Simulation summary

rhombohedral CsRuS2O8 (space group R-3); r2SCAN; average volume per atom 15.0 Å^3/atom
monoclinic Y2SCl4 (space group C2/c); HSE06; calculated electronic band gap 4.59 eV
cubic EuLiF3 (space group Pm-3m); r2SCAN; electron band mass 0.58 m_e
monoclinic Ag2Li3Cl6 (space group C2/m); r2SCAN; total magnetic moment per atom 0.09 μB/atom